Computed values

compound; symmetry; system; functional; average lattice parameter a referred to the host unit cell [Å]
Si; Fd-3m, cubic; ordered B-for-Si substitution (1 per 16 Si sites), F-43m Si15B simulation cell, zero net charge; GGA-PBEsol; 5.332